Task: estimate the SevenNet-l3i5 (machine-learned potential) result for the (010) face of ZrTiMo2C4 in C2/m (4.6 Å slab).
Answer: surface energy 2.71 J/m²

Q: What does BLYP+D3 give for BaSeAsPO8 in Cm?
A: The formation energy is -1.64 eV per atom.

Q: What does vdW-DF-C09 give for Cs2CaZn2SeS3 in Cm?
A: The energy of mixing from Cs2CaZn2S4 and Cs2CaZn2Se4 in the C2/m structure is 4.277 meV/atom.

Q: What does DFT-LDA give for a free-standing 2D crystal of SnBr2 in P-3m1 (2 layers thick)?
A: The ionization energy is 6.55 eV.

Q: What does r²SCAN give for the (11-20) face of TaWMo4Al2 in R-3m (8.9 Å slab)?
A: The calculated band gap is 0.00 eV.

Q: What does optPBE-vdW give for a neutral copper-site vacancy (VCu) (site 4 of 5) in ScZrCu10 in Pmmm (24-atom supercell, referenced to the pure elements) (remark: doubtful: it includes the strain energy of another functional's geometry)?
A: The formation energy is 0.84 eV.

Q: What does GGA-PBEsol give for the (11-20) face of ZnGeN2 in R3m (6.4 Å slab)?
A: The surface energy is 1.35 J/m².

Task: estimate the HSE result for Na5InS4 in P2_1/m.
Answer: calculated smallest direct gap 3.091 eV

Q: What does GGA-PBEsol give for the (110) face of YAgCuIn in F-43m (4.8 Å slab)?
A: The surface energy is 1.19 J/m².

Task: estimate the PBEsol+DMFT result for Mn4Co2SiGe in P-4m2.
Answer: largest lasting moment of a d shell in the paramagnet 2.984 μB and largest instantaneous moment of a d shell 3.263 μB

Task: estimate the HSE result for a neutral magnesium-site vacancy (VMg) (3-fold site) in RbMg4Sb3 in R-3m (32 atoms per supercell).
Answer: calculated widest gap near the Fermi level 0.722 eV and calculated gap between filled and empty levels 0.000 eV

Task: estimate the HSE result for the (110) face of FeCo5Ga4 in P4/mmm (8.0 Å slab).
Answer: calculated band gap 0.00 eV

Q: What does DFT-LDA give for a neutral lithium interstitial (Li_i) in FrAsTeO6 in P312 (27-atom supercell, referenced to the pure elements) (remark: doubtful: it includes the strain energy of another functional's geometry)?
A: The formation energy is 0.48 eV.

Q: What does HSE give for Sb substituting for P (site 2 of 2) in CsP2H3O6 in P-1 (1 in 4)?
A: The calculated widest gap near the Fermi level is 5.247 eV and the calculated gap between filled and empty levels is 5.247 eV.

Task: estimate the r²SCAN result for Zn2ZrTi2SnO10 in Cm (remark: doubtful).
Answer: hole mass (harmonic mean over directions) 3.565 m_e

Task: estimate the GGA-PBEsol result for a ruthenium dopant on a cobalt site (RuCo) in Ir3Co in Pmmm (25% Ru doping).
Answer: lattice constant a 2.675 Å, lattice constant b 3.749 Å, lattice constant c 5.327 Å, mean distance from the doped site to its 12 nearest neighbours 2.658 Å and change in volume per atom 1.145 %

Task: estimate the MACE-MPA-0 (machine-learned potential) result for the (11-20) face of Cd3Zn2Se2Te3 in R3m (4.4 Å slab).
Answer: surface energy 0.17 J/m²

Q: What does r²SCAN give for Mg5RhAg in P4/mmm?
A: The lattice constant a is 4.568 Å and the lattice constant c is 6.589 Å.

Q: What does optB88-vdW give for a molybdenum dopant on a tungsten site (MoW) (next to 2 S and 4 Se) in TaW3S5Se3 in Pm (site fraction 1/6) (remark: doubtful: it includes the strain energy of another functional's geometry)?
A: The substitution energy is -0.34 eV.

Task: estimate the r²SCAN result for Sc3Rh2PdGa3 in P31m.
Answer: lattice constant a 7.189 Å and lattice constant c 3.382 Å

Q: What does PBEsol+SOC give for DyCuOSe in P4/nmm (remark: not the ground state)?
A: The magnetic moment is 1.23 μB per atom.

Q: What does GGA-PBEsol give for Y3IrCuNiAl3 in P-6?
A: The formation energy is -0.64 eV per atom.

Task: estimate the r²SCAN result for Os substituting for Fe in ScCoFeSi2 in I-4m2 (1 in 5).
Answer: substitution energy -0.44 eV

Task: estimate the r²SCAN+SOC result for niggliite (PtSn).
Answer: density of states within about 0.4 eV of the Fermi level 0.345 states/eV per atom

Task: estimate the r²SCAN result for a chlorine dopant on an oxygen site (ClO) (2-fold site) in glaserite-type Rb3NaRu2O8 (site fraction 1/24).
Answer: net spin moment of the cell 13 μB and largest spin moment on one atom 1.737 μB

Task: estimate the SevenNet-0 (machine-learned potential) result for NaAgTe2O7 in Imma.
Answer: shear modulus (Hill average) 53.32 GPa, Young's modulus (Hill average) 134.7 GPa, highest zone-centre vibration of the computed cell 706.1 cm⁻¹, energy of mixing from Ag2Te2O7 and Na2Te2O7 in the Imma structure -10.11 meV/atom, Poisson's ratio (Hill average) 0.263 and longitudinal speed of sound in a polycrystal 5.399 km/s

Task: estimate the TASK result for the (100) surface of CsCdInP2 in C2/m (6.8 Å film).
Answer: calculated band gap 1.91 eV

Task: estimate the HSE result for the (110) face of TaSe4 in P4/mcc (8.3 Å slab).
Answer: calculated band gap 0.00 eV

Task: estimate the r²SCAN result for Mo substituting for Ta in Ba2TiTaO6 in Fm-3m (1 in 4) (remark: doubtful).
Answer: substitution energy 2.29 eV

Task: estimate the HSE result for the (100) face of Hg3SSe2 in Cmc2_1 (19.2 Å slab).
Answer: ionization energy 5.82 eV

Task: estimate the HISS result for a calcium dopant on an iridium site (CaIr) in L10 NbIr (site fraction 1/16).
Answer: density of states within about 0.4 eV of the Fermi level 0.520 states/eV per atom

Q: What does r²SCAN give for Rb2TcBr2I4 in C2/m?
A: The lattice constant a is 13.08 Å, the lattice constant b is 7.976 Å, the lattice constant c is 8.146 Å, the density is 4.636 g/cm³, the mean distance to the nearest neighbour is 2.837 Å and the β of the conventional cell is 127.9 °.